{"formula": "near-interface Ga dangling bond backed by three As, Al₂O₃ on In₀.₅Ga₀.₅As(110)", "case": "In₀.₅Ga₀.₅As side of interface 2, the lower (110) face of In₀.₅Ga₀.₅As against Al₂O₃, 0.8 Å in", "xc": "DFT-HSE06", "remark": "one site in one model; one charge is only metastable; this method failed its lab check on Si and SiC", "(+1/0) charge transition level above the VBM of In₀.₅Ga₀.₅As [eV]": 1.23, "distance below the In₀.₅Ga₀.₅As CBM of the Fermi level at which charge states +1 and 0 have equal formation energy [eV]": -0.71, "thermodynamic transition level ε(+1/0) relative to the valence band maximum of amorphous Al₂O₃ [eV]": 4.51, "separation between the amorphous Al₂O₃ conduction-band edge and the +1/0 trap level, E_C − E_t [eV]": 0.93, "(0/-1) charge transition level above the VBM of In₀.₅Ga₀.₅As [eV]": 1.24, "distance below the In₀.₅Ga₀.₅As CBM of the Fermi level at which charge states 0 and -1 have equal formation energy [eV]": -0.72}